Compound & Case & Functional & Remark & Lower limit of log10 of the uptake rate on Ru(0001) over that on SiOCH (350 °C) & Upper limit of log10 of the uptake rate on Ru(0001) over that on SiOCH (350 °C) \\
\hline
bare Ru(0001) against SiOCH (modelled by methylated amorphous SiO$_{2}$ with 2.8 Si-CH$_{3}$ and 1.4 OH per nm²) & initial uptake of RuO4 after the inhibitor (dimethylamino)trimethylsilane (100 Pa; a full layer wherever it stays), precursor partial pressure 10 Pa & transition-state theory on optB88-vdW//r2SCAN+rVV10 (no better than guessing on published processes) & r2SCAN+rVV10 missed its lab check on sticking probabilities; first steps on ideal surfaces, not a film's selectivity; one patch of a glass that a learned potential made; the limits are for a further step that takes 1 s or no time; the slab may have a lower form; this approach missed its lab check on selectivity; uptake on Ru(0001) may be too high; uptake on SiOCH is rough & 9.2 & 11.9 \\